Simulation summary

Formula, Space group, Method, Remark, ΔHf [eV per atom]
BaMgF4, Cmc21, vdW-DF-C09, doubtful: it includes the strain energy of another functional's geometry, -3.94
YScAg2Ge2, P3m1, SevenNet-l3i5 (machine-learned potential), -, -0.57
CuBi2VO6, C2/m, r2SCAN, "doubtful: a missing or small moment may come from starting with too little spin, or none", -1.51
LiSr2AgP2, P-6m2, PBEsol, -, -0.90
TiNi5P, P4/mmm, PET-OMat-S (machine-learned potential), -, -0.50
BaRu2BP, I4mm, SevenNet-l3i5 (machine-learned potential), -, -0.63
Sr2IrRuFe2Si4, C222, HSE06, doubtful, -0.49
Lu3N2, R-3m, PBEsol, -, -1.50
Hf2Ti2Se3S5, P1, rVV10, -, -1.41
Ca2WO5, C2/c, PBEsol, -, -2.78
Zn2HgO3, R-3m, mBEEF, doubtful: it includes the strain energy of another functional's geometry, -1.08
WRu5N3, P3m1, HSE06, -, 0.47
LaAu2Ga2, I4/mmm, r2SCAN, -, -0.73
CdIn2SnO6, R-3, HSE06, doubtful: it includes the strain energy of another functional's geometry, -1.46
CdPSeTe2, C2/m, PET-OMat-S+D3(BJ) (machine-learned potential), -, -0.12
Nb5TaC3N3, P3m1, PBEsol, -, -0.96